- Pb₄Se₃S [Pm3̄m]: rVV10+SOC energy of mixing from PbSe and PbS in the Fm-3m structure 9.089 meV/atom